First-principles data

According to r²SCAN, AgCu₂TeS [#11] has a plasma frequency ωp of 2.71 eV, an rms Fermi velocity ⟨v_F²⟩^(1/2) of 3.30 ×10⁵ m/s, a ρλ of 24.2 ×10⁻¹⁶ Ω m², a plasma frequency along the direction where it is lowest of 1.80 eV, a maximum plasma frequency of 3.19 eV and a ρ0λ along the best axis of 17.3 ×10⁻¹⁶ Ω m².
At the r²SCAN level, Ti₄Co₂Ga₅ [#10] shows a plasma frequency ωp of 2.64 eV, an rms Fermi velocity ⟨v_F²⟩^(1/2) of 3.28 ×10⁵ m/s, a ρλ of 24.6 ×10⁻¹⁶ Ω m², a plasma frequency along the direction where it is lowest of 1.66 eV, a maximum plasma frequency of 3.57 eV and a ρ0λ along the best axis of 14.5 ×10⁻¹⁶ Ω m².